## quartz (SiO2) (space group P3_221)
GGA-PBE results
relative total energy (P213 phase taken as zero): 5.46 meV per atom

## CrN (space group I4/mmm), +1.2% biaxial strain in the (001) plane
GGA-PBE results
remark: doubtful
average DOS within approximately ±0.4 eV of the Fermi level: 0.479 states/eV per atom

## Sn2CdSeTe2 (space group P3m1)
PET-OMat-S (machine-learned potential) results
remark: without LO-TO splitting
top zone-centre optical mode: 144 cm^-1

## CdMnSe2 (space group P3m1)
GGA-PBE results
remark: without LO-TO splitting
top zone-centre optical mode: 201 cm^-1